First-principles data

DFT (r2SCAN) predicts that La4O8Si (space group Pnma) has a static dielectric constant of 18.0.
r2SCAN and r2SCAN+rVV10 gives BeSb2Si (space group I-42d) a static dielectric constant of 12.4.
DFT (r2SCAN) gives monoclinic perovskite BiO3Sc a static dielectric constant of 36.0.
r2SCAN+U and PBEsol+U predicts that S4Se4SiV4 (space group F-43m) has a static dielectric constant of 13.0.
r2SCAN and HSE06 gives Al2EuS4 (space group Cccm) a static dielectric constant of 8.2.
r2SCAN and HSE06 predicts that orthorhombic GeMnN2 has a static dielectric constant of 10.1.
DFT (r2SCAN) predicts that Ba3Cu2Mg2P4 (space group P-3m1) has a static dielectric constant of 17.6.
r2SCAN and r2SCAN+rVV10 gives Ca3AsP (space group P21/c) a static dielectric constant of 15.8.
r2SCAN+U+rVV10 and HSE06 predicts that C4H20MnN2O10S2 (space group P-1) has a static dielectric constant of 5.4.
As measured, BaO6Te2 (Cmcm) has a static permittivity of 21 (ceramic, at microwave frequency). DFT (r2SCAN) gives BaO6Te2 (space group Cmcm) a static dielectric constant of 27.0.
r2SCAN and r2SCAN+rVV10 predicts that ordered MoSe0.5S1.5 (space group P3m1) has a static dielectric constant of 12.3.
DFT (r2SCAN) gives Ag3KSe2 (space group C2/m) a static dielectric constant of 24.3.
r2SCAN and r2SCAN+rVV10 predicts that CdAlSbS (space group R3m) has a static dielectric constant of 10.6.
r2SCAN and HSE06 predicts that CaClCuO3Sm (space group P4/nmm) has a static dielectric constant of 14.1.
In the lab, CoLa2O6Ti (P21/c) shows a static permittivity of 30 (complex perovskite, at microwave frequency). r2SCAN+U and HSE06 predicts that double perovskite CoLa2O6Ti has a static dielectric constant of 30.2.
r2SCAN+U and HSE06 predicts that quadruple perovskite Cr4LaMn3O12 has a static dielectric constant of 14.7.
Experiment gives Hf0.5Zr0.5O2 (alloy, Pca21) a static permittivity of 36 (10 nm film, 1 kHz, zero bias, oxygen-rich (10 s ozone dose), ferroelectric, small-signal capacitance). DFT (r2SCAN) gives HfZrO4 (space group P21/c) a static dielectric constant of 30.3.
DFT (r2SCAN) gives NbO(PO4) (space group P4/n) a static dielectric constant of 11.1.
r2SCAN+U and HSE06 predicts that VMoF6 (space group R-3) has a static dielectric constant of 5.5.
DFT (r2SCAN) predicts that In2MgN2 (space group R-3m) has a static dielectric constant of 20.3.
DFT (r2SCAN) gives MgO3Se (space group Pnma) a static dielectric constant of 9.3.
r2SCAN+U and HSE06 gives O3SrV (space group P21/m) a static dielectric constant of 13.6.
When AlSbO4 (P42/mnm) is measured, the static permittivity is 6.3 (ceramic, at 4 GHz). DFT (r2SCAN) gives AlSbO4 (space group I41md) a static dielectric constant of 10.4.
r2SCAN and r2SCAN+rVV10 gives La5GaSe8 (space group I-4) a static dielectric constant of 29.9.
DFT (r2SCAN) gives B12BrH12K3 (space group R-3m) a static dielectric constant of 7.2.
r2SCAN and r2SCAN+rVV10 predicts that B2F8Zn (space group C2/m) has a static dielectric constant of 6.0.
DFT (r2SCAN) predicts that N3PSi (space group P21) has a static dielectric constant of 7.6.
r2SCAN and r2SCAN+rVV10 predicts that AsS2 (space group P21) has a static dielectric constant of 10.3.
DFT (r2SCAN) predicts that BiF7Ga2O (space group Imm2) has a static dielectric constant of 8.2.
r2SCAN+rVV10 and HSE06 gives C6H8CoO4 (space group C2/c) a static dielectric constant of 4.7.
r2SCAN and r2SCAN+rVV10 predicts that KNdS4Si (space group P21) has a static dielectric constant of 9.3.
r2SCAN+U+rVV10 and PBEsol+U gives KMnBr3 (space group Pnma) a static dielectric constant of 7.8.